First-principles data

When a (101) slab of MnFe2Co3 in #123 is calculated with r²SCAN, the vacuum work function is 3.97 eV.
When a (11-3) slab of ZrNi3Ge2 in #12 (no spin) is calculated with r2SCAN+rVV10, the vacuum work function is 4.66 eV.
We ran r²SCAN on a (023) slab of Sc4GaS2 in #63 and found that its vacuum work function is 3.41 eV.
We ran r²SCAN on a (110) slab of Sc4Co3Ru in #123 and found that its vacuum work function is 4.12 eV.
We ran r²SCAN on a (010) slab of HfVIr in #63 and found that its vacuum work function is 3.76 eV.
We ran r²SCAN on a (0001) slab of CaZnSi in #187 and found that its vacuum work function is 1.75 eV.
When the (111) surface of Sc6Rh2Sn in Immm is calculated with r²SCAN, the vacuum work function is 3.60 eV.
We ran r²SCAN on a (001) slab of NbNiB2 in #62 (no spin) and found that its vacuum work function is 4.70 eV.
We ran r²SCAN on the (113) surface of Ni4Au2Si7 in C2/m (no spin) and found that its vacuum work function is 4.90 eV.
We ran r²SCAN on a (120) slab of Y4Ga2O in #11 and found that its vacuum work function is 3.42 eV.
When the (015) surface of TcNi2 in Immm (no spin) is calculated with r²SCAN, the vacuum work function is 5.16 eV.
When a (113) slab of Hf3Pd3Al2 in #63 is calculated with r²SCAN, the vacuum work function is 4.13 eV.